Simulation summary

At the DFT (LDA) level, Mg6SnZnSe8 (space group C2/m) shows a formation energy of -0.98 eV/atom.

According to DFT (r2SCAN), MoPtS4 (space group C2/m) (remark: doubtful: it includes the strain energy of another functional's geometry) has a formation energy of -0.44 eV/atom.

According to DFT (r2SCAN), Hf4Mo2BN (space group P-3m1) (remark: doubtful: it includes the strain energy of another functional's geometry) has a formation energy of -0.40 eV/atom.

According to DFT (PBEsol), monoclinic lithium iridate (space group No. 12) has a formation energy of -1.09 eV/atom.

At the PET-OMat-S (machine-learned potential) level, NbPdGe (space group P4/nmm) shows a formation energy of -0.29 eV/atom.

At the DFT (PBEsol) level, orthorhombic LuZrTaV (space group No. 25) shows a formation energy of 0.38 eV/atom.

According to WC, cubic calcium titanium trioxide (started as Cmmm) (remark: doubtful: it includes the strain energy of another functional's geometry) has a formation energy of -3.30 eV/atom. Measurements on CaTiO3 (Pnma) find a formation enthalpy of -1660.6 kJ/mol, or -3.4422 eV/atom (298 K).

At the MACE-MPA-0 (machine-learned potential) level, orthorhombic W$_{2}$NbVS$_{8}$ (space group No. 25) (remark: doubtful: it includes the strain energy of another functional's geometry) shows a formation energy of -0.84 eV/atom.

At the SevenNet-l3i5 (machine-learned potential) level, trigonal CuSbSeTe (space group No. 156) shows a formation energy of -0.08 eV/atom.

At the PET-OMat-S (machine-learned potential) level, orthorhombic ordered SnS$_{0.75}$Se$_{0.25}$ (space group No. 65) shows a formation energy of -0.42 eV/atom.

According to DFT (r2SCAN), Ag3In4 (space group I4/mmm) has a formation energy of 0.01 eV/atom.

At the DFT (PBE) level, Sn4SSeTe6 (space group Pm) (remark: doubtful: it includes the strain energy of another functional's geometry) shows a formation energy of -0.08 eV/atom.

At the DFT (PBEsol) level, Mn2YGeC (space group Cmcm, No. 63) (FM spin arrangement) shows a formation energy of -0.48 eV/atom.

According to MACE-MPA-0 (machine-learned potential), trigonal HfZr$_{2}$CN$_{2}$ (space group No. 164) has a formation energy of -1.53 eV/atom.

According to PET-OMat-S (machine-learned potential), orthorhombic PdCo$_{7}$ (space group No. 69) has a formation energy of 0.05 eV/atom.

At the DFT (r2SCAN) level, Si5GeP8 (space group Cc) shows a formation energy of -0.01 eV/atom.